Computed values

Within PBEsol on HSE06 geometries, interstitial H (charge -1; 9.0 Å into the Si from the interface; nearest its centre are H at 0.0 Å, Si at 1.7 Å and Si at 2.4 Å) in a stack of SiO2/Si(001) under 1.5% biaxial compressive strain (remark: atoms' shifts narrowly missed their lab check; one small model of the interface) is found to have an initial-state contribution to the defect-induced Si 2p binding-energy shift of an atom 4.2 Å from the defect's center of -0.48 eV, a change in Si 2p binding energy on introducing the defect (initial-state model, 2-atom average at 4.3 Å from the defect centre) of -0.24 eV and a change in Si 2p binding energy on introducing the defect (initial-state model, 3-atom average at 4.4 Å from the defect centre) of -0.27 eV.
A Si dangling bond (backed by three Si) (charge +1; 1.0 Å into the Si from the Si/SiO2 interface at the channel's upper face; nearest its centre are Si at 0.0 Å, Si at 2.3 Å and Si at 2.3 Å) in a stack of La-doped HfO2/SiO2 on Si(001) was studied in PBEsol on HSE06 geometries (remark: atoms' shifts narrowly missed their lab check; one small model of the interface), where its initial-state contribution to the defect-induced Si 2p binding-energy shift of an atom 0.0 Å from the defect's center equals 1.16 eV, its change in Si 2p binding energy on introducing the defect (initial-state model, 2-atom average at 2.3 Å from the defect centre) equals 0.42 eV, its initial-state contribution to the defect-induced Si 2p binding-energy shift of an atom 2.4 Å from the defect's center equals 0.26 eV, its initial-state contribution to the defect-induced Si 2p binding-energy shift of an atom 3.0 Å from the defect's center equals 0.42 eV, its initial-state contribution to the defect-induced Si 2p binding-energy shift of an atom 3.2 Å from the defect's center equals 0.26 eV and its initial-state contribution to the defect-induced O 1s binding-energy shift of an atom 3.3 Å from the defect's center equals 0.20 eV.
An O vacancy (charge 0; 4.0 Å into the amorphous SiO2 from the interface; nearest its centre are Si at 1.3 Å, Si at 1.4 Å and O at 2.1 Å) in a stack of SiO2/Si3N4 stack was studied in PBEsol on HSE06 geometries (remark: atoms' shifts narrowly missed their lab check; one small model of the interface), where its initial-state ΔBE(Si 2p) due to the defect (single atom, higher ΔBE of 2 site types 3.9 Å from defect center) equals 0.12 eV, its initial-state contribution to the defect-induced O 1s binding-energy shift of an atom 3.9 Å from the defect's center equals -0.03 eV, its initial-state contribution to the defect-induced O 1s binding-energy shift of an atom 4.0 Å from the defect's center equals -0.06 eV and its change in Si 2p binding energy on introducing the defect (initial-state model, 2-atom average at 4.2 Å from the defect centre) equals -0.08 eV.